Simulation summary

## gas-phase reaction Ru3F15 → 3 RuF5
r2SCAN-D4//PBE0-D3(BJ) results
remark: not checked against measurements; a ground state's spin is unsure
dissociation enthalpy at 298 K: 327.5 kJ/mol